At the DFT-r2SCAN level, orthorhombic Y2Mo3O12 (Pbcn) shows a root-mean-square displacement of yttrium atoms along a at 298 K of 0.112 Å, an Y rms displacement from equilibrium along b, ⟨u_b²⟩^(1/2), at 298 K of 0.104 Å, a r.m.s. amplitude of thermal vibration of Y along the c-axis at T = 298 K of 0.105 Å, a root-mean-square displacement of molybdenum atoms along a at 298 K of 0.118 Å, a Mo rms displacement from equilibrium along b, ⟨u_b²⟩^(1/2), at 298 K of 0.117 Å and a r.m.s. amplitude of thermal vibration of Mo along the c-axis at T = 298 K of 0.113 Å. According to DFT-r2SCAN, Cs5Au2 (#15) has an EFG tensor eigenvalue Vzz for Au of 1.71 ×10²¹ V/m², an EFG asymmetry (Au) of 0.80, a magnitude of e²qQ/h at the Au site of 22.6 MHz and a position of the highest-frequency peak in the gold NQR spectrum of 12.4 MHz. At the DFT-HSE06 level, Ir2O2F3 (#15) shows a magnitude of the largest Ir magnetic moment within atomic spheres of 0.31 Bohr magnetons and a magnitude of the largest O magnetic moment within atomic spheres of 0.23 Bohr magnetons. At the DFT-HSE06 level, F_{Se} in AgCuGa2Te2Se2 (#5) shows a (-1/+1) thermodynamic transition level above the valence band edge of 0.83 eV and a (-1/+1) thermodynamic transition level below the conduction band edge of 0.36 eV. At the r2SCAN with HSE06 band edges level, N_{Al} in Al11O15N (#1) (Wyckoff site 1a, (x, y, z) = (0.52, 0.24, 0.86), atomic chemical potentials minimizing the defect formation energy) shows a defect formation energy at the valence band maximum (q = +2) of 5.92 eV. At the r2SCAN with HSE06 band edges level, W_{Ta} in CaBi2Ta2O9 (#36) (at the chemical potential limit most favorable to the defect) shows a defect formation energy at the valence band maximum (q = +1) of -2.40 eV, a defect formation energy at the valence band maximum (q = 0) of 1.02 eV and a defect formation energy at the valence band maximum (q = -1) of 5.02 eV. According to r2SCAN+rVV10 with HSE06 band edges, skutterudite IrSb3(110) covered by orthorhombic Na2PtO2(001) has a valence band offset ΔEv (positive if lower in the substrate) of -1.10 eV and a conduction band offset ΔEc (positive if lower in the substrate) of 1.23 eV. According to r2SCAN with spin–orbit coupling, n-type carriers in magnetoplumbite-type SrAl12O19 has a maximum S²σ/τ at 300 K of 2.8 ×10¹⁰ W/(m K² s), a maximum S²σ/τ at 600 K of 7.5 ×10¹⁰ W/(m K² s) and a maximum S²σ/τ at 900 K of 12 ×10¹⁰ W/(m K² s). According to r2SCAN shifted to the HSE06 gap, Cs4Np3Si4O17 (#12) has an ideal solar conversion efficiency of a 0.5 micron thick PV cell without phonon-assisted absorption of 15.5 %. According to r2SCAN with spin–orbit coupling, Ti3Fe4Ge2Si2 (#71) has a Fe orbital magnetic moment (spin quantization axis along a) of 0.062 Bohr magnetons, a Si orbital magnetic moment (spin quantization axis along a) of -0.001 Bohr magnetons, an orbital moment μL of Fe for spins parallel to the c axis of 0.057 Bohr magnetons and an orbital moment μL of Si for spins parallel to the c axis of -0.003 Bohr magnetons. At the DFT-r2SCAN level, Y2(CN2)3 (R-3c) (at 300 K) shows a κph of 4.9 W/mK, a monoisotopic lattice thermal conductivity of 4.9 W/mK, a phonon thermal conductivity for a grain size of 100 nm of 3.4 W/mK, a lattice thermal diffusivity of 2.9 mm²/s and a specific-heat-weighted anharmonic phonon linewidth in percent of frequency of 1.8. According to r2SCAN with HSE06 band edges, La vacancy in La4Al2O9 (P21/c) (site 4e at 0.17 0.63 0.57) (remark: further charges may be stable) has a number of unpaired electrons per defect of charge +3 of 2. At the DFT-r2SCAN level, the 193Ir Mössbauer parameters of Sr3Ir2O9 (#167) shows a Mössbauer quadrupole splitting of iridium of 0.13 mm/s, an EFG tensor eigenvalue Vzz for Ir of 0.83 ×10²¹ V/m² and an EFG asymmetry (Ir) of 0.00. According to DFT-HSE06, TbVO3 (#14) (remark: 4f levels left out) has a calculated VBM–CBM gap of 2.8 eV. At the r2SCAN with HSE06 band edges level, interstitial O in AgZnPO4 (P21) shows a number of unpaired electrons per defect of charge 0 of 2. According to r2SCAN with HSE06 band edges, O_{F} in Al2Sn(BO3)2F2 (#141) has a number of unpaired electrons per defect of charge +1 of 0.00, a number of unpaired electrons per defect of charge 0 of 1 and a number of unpaired electrons per defect of charge -1 of 0.00. At the DFT-r2SCAN level, Ta4AuC2S (P-6m2) shows an EFG tensor eigenvalue Vzz for Au of -43.5 ×10²¹ V/m², an EFG asymmetry (Au) of 0.00, a magnitude of e²qQ/h at the Au site of 576 MHz, a position of the highest-frequency peak in the gold NQR spectrum of 288 MHz and an EFG tensor eigenvalue Vzz for C of 0.18 ×10²¹ V/m². According to r2SCAN+U, Na2CuHgF6 (#14) has an EFG tensor eigenvalue Vzz for Hg of -26.6 ×10²¹ V/m², an EFG asymmetry (Hg) of 0.40, a magnitude of e²qQ/h at the Hg site of 249 MHz and a position of the highest-frequency peak in the mercury NQR spectrum of 128 MHz. At the r2SCAN with HSE06 band edges level, Mg_{In} in SrLaInO4 (#29) (at the chemical potential limit most favorable to the defect) (remark: further charges may be stable) shows a midgap formation energy of -0.02 eV. According to DFT-r2SCAN, the 197Au Mössbauer parameters of Mg3Pd2Au (#123) has a Mössbauer quadrupole splitting of gold of -0.12 mm/s, an EFG tensor eigenvalue Vzz for Au of -1.14 ×10²¹ V/m² and an EFG asymmetry (Au) of 0.00. At the r2SCAN+rVV10 level, HgGa2Se3S (#1) shows an EFG tensor eigenvalue Vzz for Hg of 5.40 ×10²¹ V/m², an EFG asymmetry (Hg) of 0.59, a magnitude of e²qQ/h at the Hg site of 50.5 MHz and a position of the highest-frequency peak in the mercury NQR spectrum of 26.7 MHz. According to DFT-HSE06, interstitial H in Ca3In2As4 (Pnnm) has a (-1/+1) thermodynamic transition level above the valence band edge of 0.65 eV and a (-1/+1) thermodynamic transition level below the conduction band edge of 0.23 eV. According to DFT-r2SCAN, Ca4Ru6O19 (I23) has a Ca root mean square displacement (1D RMSD) at 0 K of 0.055 Å, a Ru root mean square displacement (1D RMSD) at 0 K of 0.032 Å and an O root mean square displacement (1D RMSD) at 0 K of 0.057 Å. According to HSE06 with spin–orbit coupling, In0.375Ga0.625P0.375Sb0.625/ZnCdSe (Zn fraction 0.75), coherently strained to (110)-oriented InP (remark: this method failed a lab check: barrier for electrons) has a conduction band offset ΔEc (positive if lower in the first layer) of -0.324 eV. At the DFT-r2SCAN level, Na2Sb4O7 (#15) shows an effective mass of the hole polaron of 6.7 mₑ. At the DFT-r2SCAN level, the 193Ir Mössbauer parameters of Sr2IrAl2 (#166) shows a Mössbauer quadrupole splitting of iridium of 2.02 mm/s, an EFG tensor eigenvalue Vzz for Ir of 13.1 ×10²¹ V/m² and an EFG asymmetry (Ir) of 0.00. At the r2SCAN+rVV10 level, a rhombohedral CuRhO2(10-14)/orthorhombic KO(010) stack shows a work of interfacial separation of 0.60 J m⁻² and an interfacial dipole shift of 3.32 eV. According to DD-RSH-CAM, S_{Bi} in tetradymite (Bi2Te2S) (#166) has a (0/+1) thermodynamic transition level above the valence band edge of 0.20 eV, a (0/+1) thermodynamic transition level below the conduction band edge of 0.45 eV, a (-1/0) thermodynamic transition level above the valence band edge of 0.28 eV and a (-1/0) thermodynamic transition level below the conduction band edge of 0.37 eV. According to DFT-r2SCAN, Ba2Ir2As2N (#2) has an EFG tensor eigenvalue Vzz for Ir of -4.54 ×10²¹ V/m² and an EFG asymmetry (Ir) of 0.41. According to r2SCAN with HSE06 band edges, LuNbO4 (#13) (remark: only lower bounds) has an n-type pinning energy below the conduction band minimum of 0.15 eV. According to DFT-r2SCAN, Sc3FeAl3Ge2 (#189) (remark: The state that began with all its spins parallel has lost its moments, and lies 52 meV per spin above this order in r2SCAN, which is far less than parallel spins do in the model. So its spins don't follow the model, and none of these values can be relied on) has a Néel temperature of 118 K and a minimum magnon velocity v_min of 29 km/s. At the r2SCAN+U level, NiBO3 (#167) (remark: elastically unstable) shows an elastic tensor component C11 of 236 GPa, an elastic tensor component C12 of 241 GPa, an elastic tensor component C44 of 25.2 GPa and an elastic tensor component C14 of -54.5 GPa.